Simulation summary

Formula & Space group & Method & Remark & Result \\
\hline
Ag$_{2}$PS$_{3}$ (silver hexathiohypodiphosphate) & P2$_{1}$2$_{1}$2$_{1}$, no. 19 & DFT-r2SCAN & - & calculated band gap 1.88 eV \\
C20H30MnN16O4S2 & P-1 & r2SCAN+rVV10 & - & total magnetic moment per atom 0.07 μ_B/atom \\
Y$_{3}$Pd$_{2}$Au & P4/mmm, no. 123 & DFT-r2SCAN & - & energy width ΔE of the hyperbolic window 0.00 eV; interband ε$_{2}$ averaged over 800–2500 nm 16 \\
Zr2IrGa2 & P4/mnc & DFT-r2SCAN & - & absorptive part of the interband relative permittivity at 3 eV 17; absorptive part of the interband relative permittivity at 5 eV 10 \\
LaCu$_{2}$In$_{2}$ & C2/m, no. 12 & DFT-r2SCAN & metallic, and in good metals electrons carry most of the heat & Pugh ratio (K/G) 3.37; longitudinal speed of sound 3.69 km s⁻¹; shear wave velocity 1.70 km s⁻¹; average acoustic velocity 1.92 km s⁻¹; Debye temperature (Θ$_{D}$) 205 K; theoretical minimum κ$_{L}$ 0.51 W/(m K) \\
KSH (potassium sulfhydrate) & P2$_{1}$/m, no. 11 & DFT-HSE06 & - & calculated smallest direct gap 4.44 eV; calculated energy gap including spin-orbit interaction 4.42 eV \\
CaF$_{2}$ (calcium difluoride) & P$\bar{6}$2m, no. 189 & DFT-r2SCAN & - & elastic constant C$_{11}$ 165 GPa; elastic constant C$_{12}$ 85.9 GPa; elastic constant C$_{13}$ 57.4 GPa; elastic constant C$_{33}$ 157 GPa; elastic constant C$_{44}$ 51.7 GPa \\
HfTi$_{2}$Fe$_{3}$ & P4/mmm, no. 123 & DFT-r2SCAN & - & average atomic basin volume of hafnium from Bader analysis 13.1 Å3; average atomic basin volume of titanium from Bader analysis 9.7 Å3; average atomic basin volume of iron from Bader analysis 16.4 Å3 \\